Simulation summary

- tungsten semicarbide (W2C) (P-31m, No. 162), Ge in solid solution, rich limits set by the pure elements or spontaneous vacancies, ignoring other compounds: DFT (r2SCAN) (remark: not checked against measurements) equilibrium E_a for interstitial diffusion from the ground-state site, W-rich 3.06 eV, equilibrium E_a for interstitial diffusion from the ground-state site, C-rich 3.10 eV